First-principles data

## La6Bi3SbSe2 [C2/m, no. 12]
r2SCAN+rVV10 results
elastic stiffness C44: 50.9 GPa
elastic stiffness C55: 50.9 GPa
elastic stiffness C66: 35.1 GPa
elastic stiffness C15: -21.0 GPa
elastic stiffness C25: 20.7 GPa
elastic stiffness C35: 0.2 GPa

## Fe3NiSi [P213, no. 198]
r²SCAN results
elastic stiffness C11: 293 GPa
elastic stiffness C12: 132 GPa
elastic stiffness C44: 86.1 GPa

## Ca3In [P63/mmc, no. 194]
r²SCAN results
elastic stiffness C11: 46.0 GPa
elastic stiffness C12: 25.2 GPa
elastic stiffness C13: 9.7 GPa
elastic stiffness C33: 67.6 GPa
elastic stiffness C44: 20.4 GPa

## Nb2V2W [Cmcm, no. 63]
r²SCAN results
elastic stiffness C11: 287 GPa
elastic stiffness C12: 128 GPa
elastic stiffness C13: 128 GPa
elastic stiffness C22: 223 GPa
elastic stiffness C23: 159 GPa
elastic stiffness C33: 311 GPa

## La2Ni3PtSi4 [P-4m2, no. 115]
r²SCAN results
elastic stiffness C11: 229 GPa
elastic stiffness C12: 60.2 GPa
elastic stiffness C13: 105 GPa
elastic stiffness C33: 202 GPa
elastic stiffness C44: 95.9 GPa
elastic stiffness C66: 27.4 GPa

## Ti8NiRh3 [P4/mmm, no. 123]
r²SCAN results
elastic stiffness C11: 299 GPa
elastic stiffness C12: 104 GPa
elastic stiffness C13: 119 GPa
elastic stiffness C33: 234 GPa
elastic stiffness C44: 92.1 GPa
elastic stiffness C66: 75.1 GPa

## BaY2Ni4Ga2 [C2/m, no. 12]
r²SCAN results
elastic stiffness C11: 108 GPa
elastic stiffness C12: 55.8 GPa
elastic stiffness C13: 58.0 GPa
elastic stiffness C22: 153 GPa
elastic stiffness C23: 70.7 GPa
elastic stiffness C33: 131 GPa

## TaNb5Mo6 [Immm]
r²SCAN results
elastic stiffness C44: 57.1 GPa
elastic stiffness C55: 124 GPa
elastic stiffness C66: 57.0 GPa